compound; symmetry; method; result
AsPS₃; Ima2, orthorhombic; r2SCAN+rVV10; distance to the next valence band 0.00 eV
C14H9ClN4O2; P21; r2SCAN+rVV10; electron mass (along b) 8.2 m_e
CsTlSnCl₄; I4mm, tetragonal; r2SCAN+rVV10; formation energy -1.50 eV per atom
ordered Ta₁.₅Nb₀.₅Ru; Cmmm, orthorhombic; DFT (r2SCAN); "elastic constant (C11) 381 GPa; elastic constant (C12) 199 GPa; elastic constant (C13) 160 GPa; elastic constant (C22) 373 GPa; elastic constant (C23) 155 GPa; elastic constant (C33) 422 GPa"